- lanthanum cobalt germanide (La₃CoGe₃) (space group C2/m, #12): DFT (r2SCAN) states at the Fermi level 0.54 per eV per atom
- barium copper indium fluoride (BaCuInF₇) (space group C2/c, #15): r2SCAN+U nearest neighbours (Cu–F) 1.86 Å, nearest neighbours (In–F) 2.02 Å, nearest neighbours (Ba–F) 2.67 Å
- C₁₁H₁₀N₄ (space group P1̄, #2): hybrid DFT (HSE06) calculated least direct gap 3.82 eV, calculated band gap with spin-orbit coupling 3.75 eV
- calcium platinum arsenide (CaPtAs) (space group P6̄m2, #187): DFT (r2SCAN) energy of formation -1.13 eV/atom